Simulation summary

According to ωB97M-V//ωB97X-D3(BJ), the product complex of the gas-phase ligand exchange SiH(CH3)2(N(CH3)2) + Al(CH3)3 → Si(CH3)3(N(CH3)2) + AlH(CH3)2 (singlet) (remark: not checked against measurements) has a H_rel (298 K, separated reactants as zero) of -115.0 kJ mol⁻¹.
According to ωB97M-V//ωB97X-D3(BJ), the reactant complex of the gas-phase abstraction Rh(cod)Cp + F → Rh(cyclo[CH2CH2CHCHCH2CHCHCH])Cp + HF (doublet; cod: 1,5-cyclooctadiene) (remark: not checked against measurements) has a H_rel (298 K, separated reactants as zero) of -203.0 kJ mol⁻¹.
According to PBE0-D3(BJ)//ωB97X-D3(BJ), the product complex of the gas-phase ligand exchange Co(acac)2 + AlH(CH3)2 → CoH(acac) + Al(acac)(CH3)2 (quartet; acac: acetylacetonate) (remark: not checked against measurements) has a H_rel (298 K, separated reactants as zero) of -131.4 kJ mol⁻¹.
According to PW6B95-D3(BJ)//ωB97X-D3(BJ), the product complex of the gas-phase abstraction WH2Cp2 + F → WHCp2 + HF (doublet) (remark: not checked against measurements; strong spin-orbit coupling is left out) has a H_rel (298 K, separated reactants as zero) of -292.3 kJ mol⁻¹.
At the PBE0-D3(BJ)//ωB97X-D3(BJ) level, the reactant complex of the gas-phase reaction Mo(MeCp)(CO)2(NO) + SiH(OSiH3)3 → MoH(CO)2(NO) + Si(OSiH3)3(cyclo[C(CH3)CHCHCHCH]) (singlet; second reactant: a molecular model of a hydride; surface modeled: silica) (remark: not checked against measurements) shows a H_rel (298 K, separated reactants as zero) of -23.9 kJ mol⁻¹.
According to PBE0-D3(BJ)//ωB97X-D3(BJ), an intermediate of the gas-phase ligand exchange Rh(C2H4)2(acac) + AlCl3 → Rh(C2H4)2Cl + Al(acac)Cl2 (singlet, with both the old and the new bonds; acac: acetylacetonate) (remark: not checked against measurements) has a H_rel (298 K, separated reactants as zero) of -142.7 kJ mol⁻¹.
According to ωB97M-V//ωB97X-D3(BJ), the prereaction complex for gas-phase formation of RuH(CH2CHCH2)2Cl from Ru(CH2CHCH2)2 and HCl by oxidative addition (OA) (singlet state) (remark: not checked against measurements) has a H_rel (298 K, separated reactants as zero) of -40.2 kJ mol⁻¹.
At the PBE0-D3(BJ)//ωB97X-D3(BJ) level, the reactant complex of the gas-phase abstraction Al(CH3CH(CH3)O)(CH3)2 + H → Al(CH3CH(CH2)O)(CH3)2 + H2 (multiplicity: doublet) (remark: not checked against measurements) shows a H_rel (298 K, separated reactants as zero) of -31.8 kJ mol⁻¹.